According to LDA, an In-on-Al substitution in rhombohedral intermetallic Nb₂Cr₃Al (R3̄m) (1 in 4) (remark: doubtful: it includes the strain energy of another functional's geometry) has a substitution energy of 1.74 eV.
According to r2SCAN, Sb substituting for Te (site 3 of 3) in Ag2AlTe3 (Cc) (1 in 18) (remark: doubtful: the cells may differ in a second way, such as a distortion that only some of them made, so their differences needn't come from the stated change) has a substitution energy of 0.75 eV.
At the TM level, a W-on-Ti substitution in rhombohedral intermetallic Zr₂Ti₃Ir (R3̄m) (1 in 12) (remark: doubtful: it includes the strain energy of another functional's geometry) shows a substitution energy of 0.23 eV.
According to r2SCAN, Li substituting for Cu (site 2 of 2) in CuTa2O6 (Immm) (1 in 4) has a substitution energy of -1.93 eV.
At the r2SCAN level, an O-on-N substitution (site 2 of 4) in triclinic hafnium zirconium nitride Hf₃Zr₅N₈ (P1̄) (1 in 16) shows a substitution energy of -1.23 eV.
At the LAK level, Sb substituting for As in CoAsS (P213) (1 in 8) (remark: doubtful: it includes the strain energy of another functional's geometry) shows a substitution energy of 0.61 eV.
At the HSE06 level, a Zr-on-W substitution (site 1 of 2) in trigonal tantalum tungsten molybdenum phosphide TaW₂MoP₄ (P3m1) (1 in 8) shows a substitution energy of -1.99 eV.
At the MS-B86bl level, Ti substituting for Ni in NiTa2O6 (P42/mnm) (1 in 4) (remark: doubtful: it includes the strain energy of another functional's geometry) shows a substitution energy of -3.47 eV.
According to vdW-DF3-opt1, a Ta-on-Mg substitution in AlB2-type magnesium diboride (P6/mmm) (1 in 18) (remark: doubtful: it includes the strain energy of another functional's geometry) has a substitution energy of -1.74 eV.
According to HSE06, Zn substituting for Cu (next to 3 In and 6 Y) in YCuIn (P31m) (1 in 9) has a substitution energy of -0.04 eV.
According to GAM, a Ti-on-Mo substitution (site 1 of 4) in tetragonal intermetallic NbMo₇ (P4/mmm) (1 in 28) (remark: doubtful: it includes the strain energy of another functional's geometry) has a substitution energy of -0.44 eV.
At the HSE06 level, a Sb-on-Ga substitution in rhombohedral perovskite lanthanum gallate (1 in 6) (remark: doubtful: two programs disagree under PBEsol) shows a substitution energy of 4.33 eV.
According to r2SCAN, a Co-on-Pd substitution (site 4 of 4) in tetragonal intermetallic Fe₂Pd₉Bi (P4/mmm) (1 in 18) has a substitution energy of 0.63 eV.
According to vdW-DF3-opt2, a W-on-Hf substitution in cubic intermetallic HfZrV₄ (F4̄3m) (1 in 4) has a substitution energy of -0.11 eV.
According to HSE06, O substituting for F in Ag8SF6 (R-3) (1 in 12) (remark: doubtful: it includes the strain energy of another functional's geometry) has a substitution energy of 3.23 eV.
At the optB88-vdW level, V substituting for Cr in C11b Cr2Al (I4/mmm) (1 in 18) (remark: doubtful: it includes the strain energy of another functional's geometry) shows a substitution energy of -0.06 eV.